Calculated properties

- a shorted capacitor of wurtzite Al0.67Sc0.33N (0001) between Al(111) electrodes, 8 cation planes thick, ordered alloy with zigzag chains of the rarer cation, fcc Al strained to fit the film, abrupt single-domain model, with 1/3 N removed and 1/3 O added for each outermost cation at its top interface, polarized toward the top interface: PBEsol with a finer k-mesh on r2SCAN+rVV10 geometries (remark: not checked against measurements; an electrode reconstructed; an electrode reconstructed in the reference capacitor; includes any change in the interface's reconstruction) energy change from the stoichiometric interface (relative to N2 and O2 at 0 K, uncorrected) -2.46 eV per N replaced